According to r2SCAN ΔSCF on r2SCAN+rVV10 geometries, a surface Ir atom (bonded to 9 Ir, and to C of the adsorbate; 0.2 Å above the adsorbate-free surface's top heavy atom) beside intact adsorbed MgCp2 on bare Ir(111) (coverage 0.98 per nm²) (remark: its lab check passed, but had no case like this; partly dissociated, with a bond stretched by over 18%) has an Ir 4f7/2 binding energy (referenced to the Fermi level, calibrated to one measured line) of 60.51 eV, an Ir 4f7/2 core-level shift with respect to the substrate line of -0.30 eV, an initial-state contribution to the Ir 4f7/2 core-level shift relative to the substrate peak of -0.40 eV and an Ir 4f7/2 XPS shift due to final-state effects, measured from the substrate's own peak of 0.10 eV.